CH₂C(C)CH₂ adsorbed on the Al-terminated NiAl(100) surface by r²SCAN+rVV10//rev-vdW-DF2 (remark: the same calculation in rev-vdW-DF2 missed its lab check) => formation energy (against CH4(g) and H2(g)) 3.47 eV
α-cristobalite SiO2(101) with 4.9 NH2 per nm², etch step (*O)SiF3 + HCl(g) → *OH + SiClF3(g) (HCl breaking the last Si-O back bond; once the site has reacted with 2 HF), 1.63 nm² cell by rev-vdW-DF2//r²SCAN+rVV10 (remark: not checked against measurements; a proton is already shared or passed in the adsorbed state; the surface is metastable, as it has a lower form) => adsorption energy before reaction (negative if bound) -0.86 eV
reaction Ir(CH2CHCHCH2)(Cp)* → Ir(CH2CHCCH2)(Cp)* + H* on Ir(111) precovered with 1.9 (Cp) per nm², A = 1.61 nm² by harmonic transition-state theory on RPBE//rev-vdW-DF2 (remark: the layer has a lower arrangement that the search missed; any barrier to entering the layer is left out; may be too fast, as any rise to the separated fragments isn't counted) => log10 of the reaction probability per collision from the gas (300 °C, if the layer doesn't block it) -14.8
H₂_ads + O_ads -> OH_ads + H_ads on Mo₅Si₃(110) (Si-terminated) by RPBE//rev-vdW-DF2 (remark: DFT didn't follow the whole path) => activation barrier from the separately adsorbed reactants 1.06 eV
reaction Ru(acac)2(CO)2* → Ru(acac)(CO)2* + acac* on Al-terminated RuAl(100) precovered with 22.3 Ru per nm², 1.61 nm² cell, acac: acetylacetonate by optB88-vdW//rev-vdW-DF2 (remark: the same calculation in rev-vdW-DF2 missed its lab check on clean surfaces' barriers; the program warned about an electronic state; the search may have missed a lower arrangement of the layer; the clean surface was searched harder than the layer; DFT didn't follow the whole path; it binds differently on the clean surface) => energy of the transition state less that on the clean surface, both relative to the gas -0.79 eV
H₃O⁺-assisted hydrolysis of Si(OH)₂F–OSi(OH)₃ (a cluster mimicking SiO₂) at the Si–O bond in water, 1 further explicit water, etchant at 1 mol/L, associative path by r²SCAN-D4/SMD//B3LYP-D4 (remark: this method missed its lab check; no saddle was found, so a constrained structure stands in for it; in ωB97M-V/SMD it lies below a neighboring minimum, so is no barrier from that side; with so few waters the separated reactants lie too high, so the etchant seems too reactive) => Gibbs energy of the fourth transition state relative to the separated reactants (Si-O breaks, 25 °C) 87.6 kJ/mol
bare Rh(111), surface Rh atom (bonded to 9 Rh, and to I of the adsorbate; 0.1 Å above the adsorbate-free surface's top heavy atom; one of 7 alike) beside intact adsorbed TiI4, coverage 1.01 per nm² by r²SCAN on r²SCAN+rVV10 geometries (remark: partly dissociated, with a bond stretched by over 18%; at best metastable, as a reacted form is lower) => Bader charge of Rh (ground state) -0.02 e, Bader charge of Rh (with the core hole, counting its charge) -0.13 e, range of the initial-state Rh 3d5/2 shifts over the like atoms (highest less lowest) 0.11 eV
α-AlF3(01-12) at its fivefold site, reaction Al* + 3 F* + CH3COOH(g) → Al vacancy + AlF2(CH3COO)(g) + HF(g) at a top Al atom (originally bonded to 5 F), 1.92 nm² cell by rev-vdW-DF2//r²SCAN+rVV10 (remark: r2SCAN+rVV10 missed its lab check on which materials etch) => overall reaction energy per atom removed 4.35 eV
H interstitial in low-density amorphous InGaZnO₄ (5.53 g/cm³) by DD-PBE0 (remark: a learned potential made the glass; not checked against measurements) => standard deviation over sites of the lowest single-hop barrier (charge +1, the proton moves to another O) 0.27 eV
Sb substituting for Si at the coincidence interface of tetragonal MoSi2(110) with O-terminated α-quartz SiO2(0001), one solute atom per 1.59 nm², matched at 9:7 surface cells, rotated by 19°, SiO2 strained by 4.4% and 4% by r2SCAN (remark: not checked against measurements; an idealized interface, with no sites tried inside the SiO2; the partner has distorted; the conductor would break within itself first; the fracture surfaces are metastable; the bare oxygen-rich face may have a lower form) => free-surface segregation energy from a substitutional site in bulk MoSi2 (negative if bound) (solute on the MoSi2 fracture surface) -3.61 eV
β-Si₃N₄(0001) surface with 6.0 F and 6.0 NH per nm², Cl atom (bonded to Zr; one of 4 alike) of intact adsorbed ZrCl4, adsorbed at an areal density of 0.67/nm² by PBEsol ΔSCF on r²SCAN+rVV10 geometries (remark: its lab check passed, but had no case like this) => core-level Cl 2p3/2 binding energy (from the vacuum level of the adsorbate-free surface, calibrated to one measured line) 204.61 eV
rhodium silicide (Pnma), substitutional cobalt impurity at the silicon site, Δμi ≤ 0 and vacancy E_f ≥ 0 as the only bounds on the rich limits, no limits from other compounds by RPBE on r²SCAN geometries (remark: not checked against measurements) => solution energy (Rh-rich, Co from bulk Co) 1.21 eV, solution energy (Si-rich, Co from bulk Co) 2.79 eV
diffusion of Cl along the Σ9 (114)[11̄0] symmetric tilt grain boundary of fcc Cu by PBEsol (remark: the same calculation in r2SCAN missed its lab check) => energy of the substitutional Cl above the most stable state of Cl there 0.00 eV, energy of the pair of substitutional Cl and a vacancy on Cu sites above the most stable state of Cl there 0.38 eV, energy of the Cl interstitial or interstitialcy above the most stable state of Cl there 0.81 eV
reaction of InCl₂(H₂O)–OIn(OH)₂(H₂O) (model compound for In₂O₃) with HF and the H₃O⁺ ion that cleaves the In–O linkage in water, 1 M preassembled etchant plus 3 more explicit water molecules, initial binding of the incoming ligand at the metal, not the lowest channel identified by ωB97M-V/C-PCM//B3LYP-D4 (remark: this method missed its lab check; rough, as a constrained structure stands in for a saddle; a structure keeps a stray imaginary mode; the metal has fewer neighbors than in many solids, so may react far more easily than its film; the metal may hold too few waters; ωB97M-V's barriers on metals are below measured ones; forms with a further bridge, which can be much lower, were left out) => Gibbs energy barrier at 25 °C (largest rise from the reactants or any minimum reached first) 67.6 kJ/mol
amorphous In-Ga-Zn-O (In:Ga:Zn = 5:1:6), Zn atom (neighbours O at 1.91, 1.93, 1.95 and 2.05 Å; nearest metal Ga at 3.00 Å; 3.68 Å from the defect) at interstitial H (charge +1; as a hydroxyl; nearest metals Zn at 2.4 Å, Ga at 2.5 Å, In at 2.7 Å, In at 2.7 Å and In at 3.0 Å) by r²SCAN ΔSCF (remark: not checked against measurements; a learned potential made the glass; includes a lasting rearrangement of the glass; without the cell's charged background, about 0.2 eV higher per unit of positive charge) => core-level Zn 2p binding-energy shift (relative to its element's mean in the defect-free film) -0.27 eV
amorphous indium zinc oxide with an atomic In:Zn ratio of 2:1, In atom (bonded to 5 O; 3.93 Å from the defect) at interstitial H (charge -1; as a hydroxyl; nearest metals In at 2.4 Å, In at 2.6 Å, Zn at 2.7 Å, Zn at 2.7 Å and In at 2.8 Å) by LAK on r²SCAN geometries (remark: such values missed their lab check, which had only other elements; a learned potential made the glass; it may ionize in a larger cell; metals trap two of the electrons, and in HSE06 such forms are almost never as stable as charge +1) => quadrupole coupling C_Q of ¹¹⁵In 185 MHz
unpassivated (110) face of rutile-structured TiO₂, ordered monolayer of the carboxylic acid C13H10O2 (R-COOH → RCOO* + H*, R = biphenyl-4-yl, H* on a surface anion) by BEEF-vdW on rev-vdW-DF2 geometries (remark: this kind of calculation missed its lab check; sensitive to the slab's thickness; at one density or more, not every molecule is bonded to the surface; at one density or more, protons moved, so the layer isn't quite the equation's product) => packing density with the lowest energy per molecule (out of 2.61, 3.49 and 5.23) 2.61 molecules/nm²
chlorinated α-Al₂O₃(0001), with 5.1 terminal Cl and 5.1 bridging OH per nm², O atom (in C9H21O3Ti; bonded to C and Ti) of the adsorbed product of the step O-H* + Ti(OiPr)4 → O-Ti(OiPr)3* + iPrOH, adsorbed at an areal density of 0.73/nm² by r²SCAN+rVV10 (remark: the product may have lower forms) => bond length O-C 1.47 Å, bond length O-Ti 1.75 Å, height above the adsorbate-free surface's top heavy atom 0.2 Å
hydroxylated m-HfO₂(1̄11) with 2.3 terminal and 2.3 bridging OH groups per nm², band of the twist of CH2 bonded to C and Si (mixed with the rock of CH3 bonded to C; the higher in wavenumber of 2 such; one mode per cell) at the reacting site after the step O-H* + Si(nPr)Cl3 → O-Si(nPr)Cl2* + HCl, simulation cell of 1.3 nm² by PBEsol (remark: not checked against measurements; the product may have lower forms; rough, from few k-points) => infrared intensity (per cell, summed over both in-plane directions) 2.4 km/mol
H2 adsorbed on Mo(321) precovered with 6.3 I per nm², 1.11 nm² cell by RPBE//rev-vdW-DF2 (remark: the same calculation in rev-vdW-DF2 missed its lab check on clean surfaces; an adsorbed state may be short-lived) => adsorption energy (negative if bound) 0.01 eV
wurtzite zinc oxide (P6₃mc), substitutional nickel impurity at the zinc site, total magnetization (μB): 3 for q = +1, 2 for q = 0 by HISS (remark: this method missed its lab check) => transition level above valence band (+1/0) 1.14 eV, transition level below conduction band (+1/0) 2.32 eV; vs lab value: ZnO (P63mc): defect level below the conduction band = 0.036 eV (single crystal, for Ni, donor, Ni 7.0e17 cm-3, Hall effect vs temperature)
Zn2SnO4 (P4122) with Ti on 3.12% of the Zn sites (7.7×10²⁰ cm⁻³), periodic array of neutral dopants, site beside 6 O, at the undoped r2SCAN lattice by r2SCAN (remark: not checked against measurements) => mean linear lattice strain if the cell were freed 0.175 %, lattice strain along c if the cell were freed 0.114 %, lattice strain perpendicular to c if the cell were freed 0.205 %, linear lattice strain per dopant density 2.26 Å³, computed change in the band gap from the dopants' lattice strain alone -0.020 eV
InP (F-43m), ordered alloy with B on 1 of 8 In sites, neutral In7BP8 cell of symmetry F-43m, in shear on (111) along [11-2], other stresses relaxed by PBEsol (remark: not checked against measurements; earlier instabilities weren't tested) => ideal shear strength (first peak of the true stress) 3.66 GPa, engineering shear strain at the peak stress 28 %, change in the ideal shear strength from the pure host's -8.0 %
2H-aluminum nitride, substitutional chromium impurity at the aluminum site, charge 0, spin 3/2, about Cs symmetry, nucleus: Al with 4 N at 1.88 to 1.90 Å, 3.03 Å from the atom with the most spin, mean of 2 alike by HSE06 (remark: the isotropic part lacks core polarization) => principal ²⁷Al hyperfine value (smallest in size) 2.86 MHz, principal ²⁷Al hyperfine value (middle in size) 3.10 MHz, principal ²⁷Al hyperfine value (largest in size) 5.33 MHz
amorphous In-Ga-Zn oxide (In:Ga:Zn = 1:4:1), O atom (neighbours Ga at 1.85 Å (which has 4 O), Ga at 1.90 Å (5 O), In at 2.12 Å (6 O); 3.77 Å from the defect) at an O vacancy (charge +2; the missing O was bonded to 2 Ga and 1 Zn; nearest metals Zn at 2.0 Å, Ga at 2.4 Å, Ga at 3.0 Å, Zn at 3.5 Å and In at 3.6 Å) by r2SCAN (remark: not checked against measurements; a learned potential made the glass; without the cell's charged background, about 0.2 eV higher per unit of positive charge; with the core hole its sign may differ) => initial-state O 1s binding-energy shift (relative to its element's mean in the defect-free film) -0.47 eV, initial-state O 1s binding-energy shift (relative to the same atom without the defect) -1.10 eV
amorphous gallium zinc oxide with an atomic Ga:Zn ratio of 5:1, Ga atom (with a share of the trapped electrons; neighbours O at 1.85, 1.91 and 1.97 Å; nearest metal Zn at 2.51 Å; 4.21 Å from the defect) at interstitial H (charge -1; as a hydroxyl; nearest metals Ga at 2.4 Å, Ga at 2.6 Å, Zn at 2.6 Å, Ga at 2.7 Å and Zn at 2.9 Å) by r²SCAN ΔSCF (remark: not checked against measurements; a learned potential made the glass; metals trap two of the electrons; includes a lasting rearrangement of the glass; without the cell's charged background, about 0.2 eV higher per unit of positive charge) => core-level Ga 2p binding-energy shift (relative to its element's mean in the defect-free film) -0.22 eV
wurtzite gallium nitride (P6₃mc), substitutional cadmium impurity at the gallium site complexed with a substitutional sulfur impurity at the nitrogen site, spin-1/2 center with charge +1 and roughly C1 symmetry by PBEsol on HSE06 geometries => net spin on all the Cd atoms 0.03 electrons, net spin on all the Ga atoms 0.01 electrons, net spin on all the N atoms 0.95 electrons, net spin on all the S atoms 0.01 electrons
4H-SiC (P63mc), Be on Si's site next to Mg on Si's site, on the hexagonal site of Si and the hexagonal site of Si, net spin 1 μB at charge -1 and 0 μB at charge -2, in a metastable form at charge -2 by r2SCAN (remark: the spin is unsure; such energies were too low in their lab check) => vertical emission energy if radiative (electron capture at charge -1) 1.47 eV, vertical photoionization energy (electron release from charge -2) 1.97 eV, vertical emission energy if radiative (hole capture at charge -2) 0.64 eV, vertical photoionization energy (hole release from charge -1) 1.14 eV
gas-phase dissociation Pt(MeCp)HMe2⁺ (rearranged) → PtHMe2⁺ + MeCp by ωB97M-V//ωB97X-D3(BJ) (remark: not checked against measurements) => dissociation energy at 0 K 3.23 eV
NbOI₂-type TiOBr₂ monolayer, uniform polarization reversal at fixed lattice by LDA (remark: not checked against measurements) => switching barrier 33.26 meV per 8-atom cell
amorphous In-Ga-Zn-O (In:Ga:Zn = 2:1:3), Zn atom (bonded to 5 O; 3.41 Å from the defect) at an O vacancy (charge +2; the missing O was bonded to 1 In, 1 Ga and 2 Zn; nearest metals Zn at 2.1 Å, Zn at 2.3 Å, In at 2.4 Å, Ga at 2.4 Å and Zn at 3.3 Å) by r2SCAN (remark: such values missed their lab check; a learned potential made the glass) => quadrupole coupling C_Q of ⁶⁷Zn 25.7 MHz, field-gradient asymmetry η 0.42
a shorted capacitor of tetragonal (P4mm) PbTiO3 (001) on SrO-ended SrRuO3(001) and under SrO-ended SrMoO3(001), 17 cation planes thick, ending in TiO2, cubic perovskite SrRuO3 and cubic perovskite SrMoO3 strained to fit the film, abrupt single-domain model, polarized away from the top interface, planes counted from the interface that the polarization points away from by r²SCAN+rVV10 (remark: not checked against measurements) => density of states at the Fermi level in cation plane 1 0.0095 per eV per cation, density of states at the Fermi level in cation plane 2 0.00054 per eV per cation, density of states at the Fermi level in cation plane 3 0.00019 per eV per cation, density of states at the Fermi level in cation plane 4 1.8e-05 per eV per cation, density of states at the Fermi level in cation plane 5 7.9e-06 per eV per cation, density of states at the Fermi level in cation plane 6 3.2e-06 per eV per cation